Calculated properties

SrCo4P3 (P4/mmm); PBEsol; average volume per atom 14.0 A^3/atom
V2AgO6 (P-1); PET-OMat-S (machine-learned potential); average volume per atom 14.6 A^3/atom
CrFe2Ni5 (I4/mmm); r²SCAN (remark: doubtful: it relaxed to a cell whose proportions differ from the given one's by over 8%); average volume per atom 11.4 A^3/atom
WMoRuCo5 (C2), -2.4% uniaxial strain along [010]; PET-OMat-S (machine-learned potential); average volume per atom 11.9 A^3/atom
SmAuGe (Cmc2_1); PBEsol; formation energy per atom -0.79 eV per atom
Cs4ZnCdSb2H2 (Pm), -1% uniaxial strain along [001]; PBEsol; average volume per atom 35.7 A^3/atom
Ca2Ir4ZnSn3 (P-4m2); HSE06; average DOS within approximately ±0.2 eV of the Fermi level 0.312 states/eV per atom
calcium hexafluorotitanate (Fm-3m), -1% biaxial strain in the (001) plane; WC (remark: doubtful); orientationally averaged effective hole mass (harmonic average) 4.707 m_e